Simulation summary

formula & space group & case & functional & remark & result \\
\hline
CaSn$_2$ & - & (10$\bar{1}$0) thin film, ~12 Å thick, outermost Sn replaced by Pb & PBEsol & doubtful & E$_{vac}$ − E$_F$ 4.13 eV \\
Ca$_2$VO$_4$(010) surface & Pbam, #55 & thickness t = 13.7 Å & r2SCAN & - & conduction band minimum below the vacuum level 1.81 eV \\